| crystal | symmetry | case | method | remark | result |
|---|---|---|---|---|---|
| Sr₂N₂Cl(010) | C2/c | 4.1 Å film | r²SCAN | - | work function 1.61 eV |
| La₂PdAgGe₂ | P-6m2 | neutral La monovacancy, 24-atom cell, from the pure elements | r²SCAN+SOC | doubtful: it includes the strain energy of another functional's geometry | ΔEf 4.97 eV |